compound & space group & functional & formation energy [eV per atom] & experimental value \\
\hline
Cu2Ga5O2N & Cc & r2SCAN meta-GGA & -0.82 & - \\
AlYSiTe & P3m1 & r²SCAN+rVV10 & -0.78 & - \\
rutile platinum dioxide & - & r2SCAN meta-GGA & -0.59 & PtO2 (phase not stated): formation enthalpy = -133.3 kJ/mol \\
CaBa3GeN4 & Cc & r2SCAN meta-GGA & -0.79 & - \\
Zn2VN3 & Cmc21 & r2SCAN meta-GGA & -0.59 & - \\
spinel Cr4InAgS8 & - & r2SCAN meta-GGA & -0.95 & - \\
Hg4Pd & Im-3m & r²SCAN+rVV10 & -0.12 & - \\
Pt3C & P-1 & r2SCAN meta-GGA & 0.07 & - \\
ordered In0.6Al0.4N & C2 & r2SCAN meta-GGA & -0.67 & - \\
InPd2F7 & P21/c & r2SCAN meta-GGA & -1.92 & - \\
NiCu2TeO5 & P-1 & r²SCAN+U & -0.94 & - \\
Al2Ga2W2Si & C2/m & r2SCAN meta-GGA & -0.06 & - \\
Na11LiCd6Ge6S24 & P1 & r²SCAN+rVV10 & -0.93 & - \\
FrFe2Cl7 & Pnma & r²SCAN+U & -1.30 & - \\
In2Mg2BaN4 & P42/m & r2SCAN meta-GGA & -0.56 & - \\
Cr2ScAs3 & R3m & r²SCAN+rVV10 & -0.78 & - \\